Calculated properties

LaCu6In6 (C2/m), Pb substituting for In (site 2 of 3), 1 in 12
functional: r2SCAN+rVV10
density of states within about 0.4 eV of the Fermi level: 0.271 states/eV per atom

MnFeAl2 (Fm-3m), (110) surface, 8.2 Å film
functional: GGA-PBEsol
work function: 4.62 eV

orthorhombic YAlN$_{2}$ (Pna2$_{1}$), point defect Ga$_{Y}$, 1 in every 8 substituted
functional: r²SCAN
substitution energy: 2.49 eV

trigonal HfPt$_{4}$Se$_{10}$ (P-3m1), point defect Se$_{i}^{0}$, 45-site supercell, all Δμ = 0 relative to the elemental phases
functional: rVV10
defect formation energy: 1.40 eV

rhombohedral KInSbH (R3m)
functional: r2SCAN+D3(BJ)
volume: 28.6 Å³ per atom

A15 Ta3Au (Pm-3n), V substituting for Ta, 1 in 24
functional: GGA-PBEsol
density of states within about 0.4 eV of the Fermi level: 1.100 states/eV per atom
spin polarisation near the Fermi level: 1.63 %
net spin moment of the cell: 2.035 μB
largest spin moment on one atom: 0.652 μB

trigonal Mg$_{6}$ZnAl (P3m1), point defect Zn$_{Mg}^{0}$ (site 2 of 2), calculated in a cell of 72 atoms
functional: r²SCAN
mean outward shift of the defect site's first shell of neighbours: -0.059 Å
largest shift of a host atom: 0.147 Å

tetragonal CaPt$_{4}$Ge$_{2}$ (P4$_{2}$/mnm), (001) surface plane, thickness t = 3.9 Å
functional: r²SCAN
mean distance to the nearest neighbour: 2.453 Å
distance between the film's outermost nuclei: 2.712 Å
shortest distance between two atoms: 2.375 Å

Ti3GaC (Cmmm), neutral Ti interstitial, 30-atom cell, from the pure elements
functional: GGA-PBEsol
defect formation energy: 2.14 eV

HfTiZrS3Se3 (R3, rhombohedral)
functional: PET-OMat-S+D3(BJ) (machine-learned potential)
shear modulus (Hill average): 27.81 GPa
Young's modulus (Hill average): 68.04 GPa
elastic constant C11: 121.3 GPa
elastic constant C12: 28.34 GPa
elastic constant C13: 13.88 GPa
elastic constant C33: 50.78 GPa

Ta4NbV3C8 (Pmm2), B substituting for C (site 4 of 6), 1 in 16
functional: HSE
density of states within about 0.4 eV of the Fermi level: 0.280 states/eV per atom

CoPt2 (Cmcm), (001) surface, 9.5 Å film
functional: DFT-LDA
work function: 5.68 eV

trigonal Sc$_{2}$CF$_{2}$ (P-3m1)
functional: r2SCAN+D3(BJ)
remark: doubtful
hole mass (harmonic mean over directions): 1.083 m_e

orthorhombic TaSiGe (Fmm2)
functional: GGA-PBEsol
volume: 15.1 Å³ per atom

monoclinic Y$_{3}$Ag$_{2}$Si$_{4}$ (C2/m), point defect Sb$_{Si}$ (next to 2 Ag and 1 Si), 1 in every 12 substituted
functional: r2SCAN+rVV10+SOC
density of states within about 0.4 eV of the Fermi level: 0.343 states/eV per atom

cubic Au (gold) (Im-3m), point defect Sn$_{Au}$, 1 in every 54 substituted
functional: HSE
substitution energy: -0.14 eV

Ti2TaNbC4 (P4mm), (110) surface, 4.4 Å film
functional: r2SCAN+SOC
remark: doubtful: it includes the strain energy of another functional's geometry
surface energy: 1.89 J/m²

triclinic Ga$_{6}$AlBN$_{4}$As$_{4}$ (P1)
functional: PET-OMat-S (machine-learned potential)
volume: 16.1 Å³ per atom

monoclinic Mn$_{4}$FeNi$_{5}$ (C2/m), (100) surface plane, thickness t = 11.5 Å
functional: HSE
net moment: 2.40 μB per atom

rhombohedral CoPt$_{4}$ (R-3m), (10-11) surface plane, thickness t = 4.7 Å
functional: GGA-PBEsol
surface energy: 2.09 J/m²

tetragonal LaYAl$_{2}$ (P4/mmm), point defect In$_{Al}$, 1 in every 16 substituted
functional: HISS
density of states within about 0.4 eV of the Fermi level: 0.347 states/eV per atom

tetragonal LaCu$_{2}$BiO$_{2}$Se$_{2}$ (P4mm), point defect Sb$_{Bi}$, 1 in every 4 substituted
functional: r2SCAN+SOC
remark: doubtful: it includes the strain energy of another functional's geometry
substitution energy: -0.15 eV

monoclinic Fe$_{3}$CoPd$_{2}$Ni$_{6}$ (Pm)
functional: HSE
density of states within about 0.4 eV of the Fermi level: 0.229 states/eV per atom
spin polarisation near the Fermi level: -15.47 %
largest spin moment on one atom: 3.558 μB

tetragonal SrMg$_{2}$PtSi (I4mm)
functional: DFT-LDA
density of states within about 0.4 eV of the Fermi level: 0.433 states/eV per atom